Computed values

monoclinic In₂SiGeO₇ (space group #4) by DFT-PBEsol (remark: doubtful: the cell and its end members may not have kept one structure) → energy of mixing from In2Si2O7 and In2Ge2O7 in the P21/c structure 5.432 meV/atom